Computed values

K substituting for Sb (KSb) in stibnite Sb2S3 (Pnma) (on the 4c site with 6 S neighbours at a mean 2.84 Å) was studied in HSE, where its r_min(K–S), charge state q = 0 equals 2.98 Å, its K dopant offset from the lattice site at q = 0 equals 0.77 Å, its r_min(K–S), charge state q = -2 equals 3.02 Å and its K dopant offset from the lattice site at q = -2 equals 0.57 Å. K in an interstitial position (K_i) in CdI2-type HfS2 was studied in HSE, where its r_min(K–S), charge state q = +1 equals 2.76 Å.